DFT results

HSE gives a fluorine-for-oxygen substitution (FO) in beta-gallium oxide [No. 12] (Wyckoff letter i, multiplicity 4, bonded to 3 Ga, mean bond length 1.91 Å) a distance from the F atom to its nearest neighbour, Ga (charge +1) of 1.94 Å and a displacement of the F atom from the lattice site (charge +1) of 0.11 Å.